Calculated properties

CNH* → NH* + C* on Mo(321) was studied in RPBE//rev-vdW-DF2, where its energy barrier for the surface reaction from the adsorbed initial state equals 0.88 eV. C6H6* → cyclo[CCHCHCHCHCH]* + H* on the Ru(10-15) surface was studied in optB88-vdW//rev-vdW-DF2 (remark: the same calculation in rev-vdW-DF2 missed its lab check), where its energy barrier for the surface reaction from the adsorbed initial state equals 0.57 eV and its transition-state level on the energy profile, with the gas-phase reactant as zero equals -1.80 eV. the reaction CH3C(C)NH* → CH3CNH* + C* on Rh(111) was studied in r²SCAN+rVV10//rev-vdW-DF2 (remark: the same calculation in rev-vdW-DF2 missed its lab check; the slab's lower magnetic state isn't used), where its energy barrier for the surface reaction from the adsorbed initial state equals 0.71 eV. Within rev-vdW-DF2, the reaction cyclo[CH2CH2CHCHCH]* → CpH* + H* on Mo/N-terminated β-Mo2N(001) (remark: this method missed its lab check) is found to have an energy barrier for the surface reaction from the adsorbed initial state of 0.38 eV.